Q: What does r2SCAN+rVV10 give for the etch step *TiF + *O + HF(g) + H2O(g) → *TiF-F + *O-H + H2O(g), where F is shared with Ti (HF splitting its H-F bond over TiF and O, with H2O as the proton's relay) on fluorinated anatase TiO2 (101) surface, F coverage 5.2 nm⁻² terminal and 5.2 nm⁻² bridging (at a site with one Ti that starts bonded to O at 1.86, O at 1.93, O at 1.93, O at 1.96, O at 2.00 and F at 1.98 Å, 1.16 nm² cell) (remark: not checked against measurements; a barrierless path may exist; a higher saddle may lie on the way; the product is barely a minimum; the saddle covers only a later part of the step; the saddle covers only part of the step)?
A: The E_a,rev (from adsorbed products) is 0.00 eV.

Q: What does r2SCAN+rVV10 give for the reaction Sn-O + NH3 → Sn-NH2 + H-O of one molecule with one Sn-O bond in SnO2 in the amorphous state (at one 2.05 Å bond picked for a low transition state, with the attacked Sn bonded to 5 O, and the leaving O to 3 Sn at angles of 106° and 126° to the bond) (remark: a learned potential made the glass; other bonds change too; the attacked bond doesn't fully break)?
A: The transition-state ΔZPE with respect to the free molecule and the bare glass is 0.04 eV and the ZPE correction to ΔE_rxn (relative to the separated gas molecule and glass) is 0.14 eV.

Task: estimate the RPBE//r2SCAN+rVV10 result for the etch step (*Si)(*SiH)2Si(NH2) + HF(g) → (*Si)(*SiH)SiF(NH2) + *SiH2 (HF breaking the Si-Si chain bond) on Si(110), with one H on each top Si atom (1.25 nm² cell) (remark: r2SCAN+rVV10 missed its lab check on barriers).
Answer: barrier height ΔE‡ above the adsorbed pre-reaction complex 2.15 eV, transition-state energy minus the sum of the isolated reactant energies 1.81 eV and reverse activation energy 1.29 eV

Q: What does DFT-r2SCAN give for an O atom (bonded to 3 In and 1 Zn; 1.93 Å from the defect) at interstitial H (charge -1; as a hydroxyl; nearest metals In at 2.5 Å, In at 2.6 Å, Zn at 2.6 Å, Zn at 2.7 Å and Zn at 2.7 Å) in amorphous In-Ga-Zn oxide (In:Ga:Zn = 3:1:2) (remark: not checked against measurements; a learned potential made the glass; metals trap two of the electrons, and in HSE06 such forms are almost never as stable as charge +1; includes a lasting rearrangement of the glass; without the cell's charged background, about 0.2 eV higher per unit of positive charge; with the core hole its sign may differ)?
A: The ΔE_B(O 1s, initial state) with respect to the pristine-film O average is 0.20 eV and the ΔE_B(O 1s, initial state) with respect to the same site in the defect-free cell is 0.23 eV.

Q: What does DFT-r2SCAN give for an O atom (bonded to 3 Ga; 3.96 Å from the defect) at an O vacancy with one H 3.4 Å away (charge +1; as H on metal; the missing O was bonded to 2 Ga and 1 Zn; the metals nearest to the vacant site are Ga at 1.7 Å, Ga at 2.0 Å, Zn at 2.1 Å, Ga at 3.3 Å and Zn at 3.4 Å) in amorphous Ga-Zn-O with Ga:Zn = 2:1 (remark: such values missed their lab check; a learned potential made the glass)?
A: The ¹⁷O C_Q is 6.25 MHz and the asymmetry η_Q of the quadrupole coupling tensor is 0.21.

Q: What does DFT-r2SCAN give for an extra K atom in amorphous TaB2 (relaxed from the largest voids, mean over sites) (remark: not checked against measurements; a learned potential made the glass)?
A: The solution energy referenced to bulk K is 5.22 eV.

Task: estimate the HISS result for an O vacancy near the interface of HfO2/SiO2 on Si0.5Ge0.5(001) strained to Si (0.7 Å into the amorphous SiO2 from interface 1, the upper (001) face of Si0.5Ge0.5 against SiO2, total charge 0, reaction: Si-Si + H2O → Si-OH + H-Si) (remark: one path at one site in one model; not checked against measurements).
Answer: E_a,fwd 0.96 eV, reverse activation energy 2.38 eV and reaction energy -1.42 eV

Task: estimate the G0W0@ωB97X-D3(BJ)//ωB97X-D3(BJ) result for gaseous SiH(NEt2)2 (name: bis(diethylamido)hydridosilicon) (remark: not checked against measurements).
Answer: ionisation energy of occupied level 25, counted from the highest, degenerate levels grouped 24.2 eV and ionisation energy of occupied level 26, counted from the highest, degenerate levels grouped 27.5 eV